DFT results

Formula, Symmetry, System, Theory, Surface energy σ [J m-2]
ZrW2, Fd-3m, (111) surface, DFT-PBE, 3.05
BeInF3 (010), Pca2_1, -, r²SCAN+rVV10, 0.15
Th2CN (100), I4_1/amd, -, DFT-r2SCAN, 1.03
Th5Ge2S3 (001), I4/mmm, -, DFT-PBE, 0.75
RuIr (011), Pmma, -, DFT-r2SCAN, 3.04
AcAuH2 (100), Fm-3m, -, r²SCAN+rVV10, 0.71
LaPtP (10-12), P6_3/mmc, -, r²SCAN+rVV10, 1.49
Zr5Ga4 (21-31), P6_3/mcm, -, DFT-r2SCAN, 1.80